[DFT-HSE06] quartz (silica) (P3221), point defect O_i, charge +1, spin 1/2, about C1 symmetry, nucleus: O with 1 O at 1.31 Å and 1 Si at 1.78 Å, with the most spin: ¹⁷O HFC principal value A_ii (lowest in magnitude) = 42.7 MHz, ¹⁷O HFC principal value A_ii (second largest in magnitude) = 46.3 MHz, principal component of A(¹⁷O) with the largest absolute value = -213 MHz, core-polarization contribution to the ¹⁷O isotropic hyperfine coupling constant = 70.3 MHz